DFT results

1. Si3N4 on Si(001), interstitial H (charge +1; 2.2 Å into the Si from the interface; nearest its centre are H at 0.0 Å, Si at 1.6 Å and Si at 1.8 Å) in a stack: PBEsol on HSE06 geometries (remark: atoms' shifts narrowly missed their lab check; one small model of the interface) initial-state N 1s binding-energy shift caused by the defect (one atom 3.7 Å from the defect's centre) 0.43 eV, initial-state Si 2p binding-energy shift caused by the defect (one atom 3.8 Å from the defect's centre) 0.30 eV, initial-state N 1s binding-energy shift caused by the defect (one atom 3.8 Å from the defect's centre) 0.35 eV, initial-state Si 2p binding-energy shift caused by the defect (one atom 3.9 Å from the defect's centre) 0.42 eV